Computed values

Compound & System & Theory & Remark & in-plane surface stress τ in the direction of the 4.75 Å cell vector (positive in tension) [N/m] & Surface stress f_⊥ (perpendicular to the 4.75 Å cell edge, positive for tension) [N/m] & Absolute shear surface stress along the 4.75 Å lattice vector [N/m] \\
\hline
unsupported (011̄2) slab of corundum-type α-Al₂O₃ (space group R3̄c) containing 8 cation layers & indexed on a 4.8 × 4.8 × 13.0 Å cell, with 2 HF taken up on each face per 24 Å² cell & r2SCAN+rVV10 & not checked against measurements & 0.68 & -0.37 & 0.00 \\